Calculated properties

formula & space group & theory & calculated VBM–CBM gap [eV] \\
\hline
PdHgIn₄ & Fd3̄m & BEEF-vdW & 0.00 \\